orthorhombic chromium tantalate (Cmmm), Ru dopant on a Ta site (Ru<sub>Ta</sub>), substitution level 1/4 / PW91 (remark: doubtful) / total magnetization of the cell: 9 μB / maximum site-projected spin moment: 2.484 μB
cubic sodium hydride (Fm-3m), neutral H vacancy (V<sub>H</sub>), 32 atoms/cell / PBEsol / total magnetization of the cell: 1 μB / maximum site-projected spin moment: 0.016 μB
rhombohedral zinc metastannate (R32), neutral Sn vacancy (V<sub>Sn</sub>), 40 atoms/cell / r2SCAN / total magnetization of the cell: 4.001 μB / maximum site-projected spin moment: 0.380 μB
Li2PNO6 (R32), Mn substituting for Li, 1 in 8 / r2SCAN / total magnetization of the cell: 4.004 μB / maximum site-projected spin moment: 4.202 μB
Al2SeS (R3m), neutral Al vacancy (next to 1 Al and 3 Se), 28-atom cell / PBE+D3(BJ) / total magnetization of the cell: 0.933 μB / maximum site-projected spin moment: 0.046 μB
trigonal ordered Mg<sub>0.5</sub>Zn<sub>0.5</sub>O (P3m1), Cu dopant on a Zn site (Cu<sub>Zn</sub>) (site 3 of 4), substitution level 1/12 / PBE / total magnetization of the cell: 1 μB / maximum site-projected spin moment: 0.561 μB
orthorhombic disilicon dinitride oxide (Cmc2<sub>1</sub>), Ga dopant on a Si site (Ga<sub>Si</sub>), substitution level 1/12 / PBE+D3(BJ) (remark: doubtful: the moment doesn't fit the electron count, so bands are partly filled on this k-mesh) / total magnetization of the cell: 0.873 μB / maximum site-projected spin moment: 0.186 μB
hexagonal BrCl<sub>2</sub>K<sub>3</sub> (P-6m2), neutral K vacancy (V<sub>K</sub>) (next to 3 Br and 3 Cl), 24 atoms/cell / PW91 / total magnetization of the cell: 0.996 μB / maximum site-projected spin moment: 0.157 μB
monoclinic Cl<sub>2</sub>CoH<sub>4</sub>O<sub>2</sub> (C2/m), Ni dopant on a Co site (Ni<sub>Co</sub>), substitution level 1/4 / TPSS / total magnetization of the cell: 11 μB / maximum site-projected spin moment: 2.592 μB
chalcopyrite MgSiN2 (I-42d), Al substituting for Si, 25% Al / WC / total magnetization of the cell: 1 μB / maximum site-projected spin moment: 0.076 μB
GaAlO3 (R3c), Pb substituting for Ga, 1 in 8 / PBE / total magnetization of the cell: 0.924 μB / maximum site-projected spin moment: 0.240 μB
cubic zinc sulfide, neutral H interstitial (H<sub>i</sub>), 32 atoms/cell / LDA / total magnetization of the cell: 0.926 μB / maximum site-projected spin moment: 0.194 μB
tetragonal HfO<sub>8</sub>Si<sub>2</sub>Zr (I-4m2), neutral H interstitial (H<sub>i</sub>), 36 atoms/cell / PBE (remark: doubtful) / total magnetization of the cell: 0.183 μB
InGaN2 (P3m1), C substituting for N (site 2 of 6), 1 in 18 / PBE (remark: doubtful: the moment doesn't fit the electron count, so bands are partly filled on this k-mesh) / total magnetization of the cell: 0.751 μB / maximum site-projected spin moment: 0.181 μB
rhombohedral Al<sub>2</sub>InO<sub>6</sub>Sc (R3), Cd dopant on an Al site (Cd<sub>Al</sub>) (site 1 of 2), substitution level 1/8 / PBEsol (remark: doubtful) / total magnetization of the cell: 1 μB
rhombohedral ordered Ge<sub>1.5</sub>Si<sub>1.5</sub>N<sub>4</sub> (R3), neutral Si vacancy (V<sub>Si</sub>), 28 atoms/cell / PBEsol / total magnetization of the cell: 4 μB / maximum site-projected spin moment: 0.485 μB